First-principles data

* aqueous-phase [TiCl₂(H₂O)₄]2+, geometry: octahedral, multiplicity: 1: B3LYP-D4/C-PCM with no outer waters shortest Ti–Cl bond length 2.210 Å, Ti–Cl bond length (max) 2.219 Å, length of the shortest Ti–OH₂ bond 2.023 Å, longest Ti–O(aqua) distance 2.078 Å